Calculated properties

DFT (r2SCAN) gives shandite-type Ni3In2Se2 (biaxially strained by -2.25% in the (11-20) plane) a strain normal to the (11-20) plane of 2.309 %.